According to the Bethe-Salpeter equation for an X-ray absorption spectrum (on r2SCAN's bands), Sn<sub>4</sub>Te<sub>3</sub>S (Pmn2<sub>1</sub>, #31) has a BSE absorption cross-section at the first S K-edge peak of 0.40 Mb.
At the the Bethe-Salpeter equation for an X-ray absorption spectrum (on r2SCAN's bands) level, Sb4Se3S3 (Pmc21) shows a BSE absorption cross-section at the first S K-edge peak of 0.32 Mb.